With r²SCAN, we obtain for Hg3BeS2Se2 [Fmm2] (+2% (001) biaxial strain) a volume of 24.3 Å³ per atom. With r²SCAN, we obtain for Mg3BAsO3 [P63/mmc] a hole mass (harmonic mean over directions) of 0.279 m_e. With LDA, we obtain for B2 CoTi (+2% (110) biaxial strain) a density of states within about 0.2 eV of the Fermi level of 1.339 states/eV per atom, a mean Fermi velocity of 3.168 10⁵ m/s and a largest spin moment on one atom of 0.001 μB. Calculations on tin(II) telluride (SnTe) [R-3m] with rVV10 yield a lowest optical phonon at the zone centre (negative if imaginary) of 44.05 cm⁻¹. With optB86b-vdW, we obtain for Rb2PtO2 [Immm] (remark: doubtful: it includes the strain energy of another functional's geometry) a formation energy of -1.18 eV per atom. Calculations on Co2CaSi2N [I4/mmm] with LDA yield a density of states within about 0.2 eV of the Fermi level of 0.601 states/eV per atom. With LDA, we obtain for Nb2Fe [I4/mcm] a density of states within about 0.2 eV of the Fermi level of 1.063 states/eV per atom. Calculations on Cd2MgSTe2 [I-4m2] with HSE06@PBE yield a calculated band gap of 1.92 eV. With HSE06, we obtain for Pb3Ge2Se2Te3 [R3m] (same cell size and shape as Pb3Sn2Se2Te3) a calculated smallest direct gap of 1.223 eV. Calculations on AlScPAs [Cc] with rev-vdW-DF2 yield a volume of 24.6 Å³ per atom. Calculations on GaAlSTe2 [Cc] with HSE06 (remark: doubtful: it includes the strain energy of another functional's geometry) yield an energy of mixing from Ga2STe2 and Al2STe2 in the Imm2 structure of 1.632 meV/atom. Calculations on ordered Ba0.25Sr0.75O [Cmmm] with r²SCAN (remark: without LO-TO splitting) yield a highest zone-center phonon frequency of 442 cm⁻¹. With LDA, we obtain for RbNaGe2H6 [Pm] a hole mass (harmonic mean over directions) of 1.535 m_e. Calculations on Y2SrP [R-3m] with MACE-MPA-0 (machine-learned potential) yield an elastic constant C11 of 73.75 GPa, an elastic constant C12 of 20.92 GPa, an elastic constant C13 of 17.76 GPa, an elastic constant C33 of 45.78 GPa and an elastic constant C44 of 0.98 GPa. Calculations on Pd2LaSrSb2 [P-3m1] with HSE06 (remark: without LO-TO splitting) yield a highest zone-center phonon frequency of 193 cm⁻¹. Calculations on Zn2ScY [P4/mmm] with r²SCAN+D3(BJ) yield a volume of 20.1 Å³ per atom.